According to r2SCAN+rVV10, hexagonal LiO (101̄0) on a monoclinic SrNb₂O₆ (011) substrate has a work of separation of 1.14 J/m², a shortest distance across of 1.97 Å and an interface dipole of -0.54 eV.